Crystal & Space group & System & Functional & Remark & Result \\
\hline
ordered AlP0.6As0.4 & Cm, No. 8 & (010) face, d_slab = 7.8 Å & HISS & - & computed band gap 2.28 eV \\
HfTiMoPd & P4mm, No. 99 & - & hybrid DFT (HSE06) & - & computed band gap 0.00 eV \\
NbMoS2Se2 & Imm2 & neutral Nb vacancy (next to 4 S and 2 Se), 24-atom cell & r2SCAN+rVV10 & - & average outward relaxation of the first-neighbor shell around the defect 0.050 Å; largest atomic shift in the host crystal 0.102 Å \\
MgCd5Te6 & P-4m2, No. 115 & Cl_Te center (site 1 of 3), 1 in every 12 substituted & DFT (r2SCAN) & - & unit-cell parameter a 4.633 Å; unit-cell edge length c 19.52 Å; average distance from the dopant site to its 4 nearest neighbors 2.796 Å; relative change in volume per atom -0.258 % \\
RuPt & R-3m & - & OFR2 & - & average DOS within approximately ±0.2 eV of the Fermi level 1.411 states/eV per atom; Fermi velocity averaged over the Fermi surface 4.302 10⁵ m/s \\
LiCu3Cl4 & I-42m, No. 121 & - & PET-OMAD-S (machine-learned potential) & - & compression modulus 47 GPa \\
Y4SnBi2 & I-42d, No. 122 & neutral C_i center, 28-atom supercell, referenced to the pure elements & AM05 & doubtful: it includes the strain energy of another functional's geometry & formation energy E_f 1.16 eV \\
Ca5Mg & P4/mmm & neutral Mg vacancy, 24-atom cell & TM & - & average DOS within approximately ±0.4 eV of the Fermi level 1.120 states/eV per atom \\